O1 Pt4 S3 [I$\bar{4}$2m, No. 121]; DFT (r2SCAN); bulk elastic modulus 153 GPa
Ga1 S3 Sb3 Se1 Te2 [Cm, No. 8]; rVV10; mean nearest-neighbour distance of Se 2.547 Å; mean nearest-neighbour distance of S 2.470 Å
Fe1 Ga2 Si1 [P6$_{3}$/mmc, No. 194]; PET-OMat-S (machine-learned potential) (remark: doubtful: the cell is unstable against strain in DFT); bulk elastic modulus 120 GPa
Zr6Cr3NiIr2 [Cmmm]; r²SCAN+rVV10; heat of formation -0.30 eV per atom
C2 Li2 Mg1 O6 [R$\bar{3}$m, No. 166]; EV93; reciprocal of the direction-averaged inverse hole effective mass 1.762 m_e
Li4NCl [R-3m], +0.5% biaxial strain in the (0001) plane; PBE0@PBE; computed band-gap energy 3.57 eV
Se1 Ti2 [P4/nmm, No. 129]; WC; average DOS within approximately ±0.2 eV of the Fermi level 0.999 states/eV per atom
V2 W1 [I4/mmm, No. 139], at the lattice parameters of Nb$_{2}$W; HISS; average DOS within approximately ±0.2 eV of the Fermi level 1.226 states/eV per atom; average v$_{F}$ 3.754 10⁵ m/s